Computed values

B on Si's site next to Zn on Si's site in diamond cubic Si in Fd-3m (charge 0, spin 1/2, about Cs symmetry, nucleus: Si with 3 Si at 2.32 to 2.36 Å and 1 Zn at 2.42 Å, with the most spin, mean of 2 alike) was studied in PBEsol on HSE06 geometries (remark: the ground state is unsure; probably depends on the cell's size), where its net spin on the atom (in its Voronoi cell) equals 0.099 electrons.
Ru at an interstitial site in monoclinic hafnium oxide in P21/c, monoclinic (charge +2, spin 1, about Ci symmetry, nucleus: Hf with 7 O at 2.02 to 2.29 Å, 4.73 Å from the atom with the most spin, mean of 2 alike) was studied in DD-PBE0 on HSE06 geometries (remark: the ground state is unsure), where its net spin on the atom (in its Voronoi cell) equals 0.006 electrons.
Zr incorporated on the Si sublattice in alpha-quartz silica in P3221, trigonal (charge -1, spin 1/2, about C2 symmetry, nucleus: Si with 4 O at 1.58 to 1.63 Å, 3.21 Å from the atom with the most spin, mean of 2 alike) was studied in PBEsol on HSE06 geometries (remark: a lower, rearranged state exists), where its net spin on the atom (in its Voronoi cell) equals 0.009 electrons.
Within r2SCAN on HSE06 geometries, a vacancy on the Si sublattice paired with F at an interstitial site in 4H-silicon carbide (4H polytype, charge 0, spin 3/2, on the hexagonal site of Si, about Cs symmetry, nucleus: F with 1 C at 1.44 Å, part of the defect, 2.45 Å from the atom with the most spin) (remark: a state with opposed spins is lower; not HSE06's ground state) is found to have a net spin on the atom (in its Voronoi cell) of 0.132 electrons.
Within r2SCAN on HSE06 geometries, C incorporated on the Si sublattice paired with O incorporated on the N sublattice in β-silicon nitride (charge 0, spin 1/2, on the N site with 3 Si at a mean 1.73 Å, about Cs symmetry, nucleus: Si with 4 N at 1.73 to 1.74 Å, 4.68 Å from the atom with the most spin, mean of 2 alike) is found to have a net spin on the atom (in its Voronoi cell) of 0.002 electrons.
Within HSE06 hybrid DFT, Zn incorporated on the Ga sublattice in monoclinic gallium oxide (charge 0, spin 1/2, on the Ga site with 4 O at a mean 1.84 Å, about Cs symmetry, nucleus: Ga with 6 O at 1.88 to 2.10 Å, 4.35 Å from the atom with the most spin, mean of 2 alike) is found to have a net spin on the atom (in its Voronoi cell) of 0.000 electrons.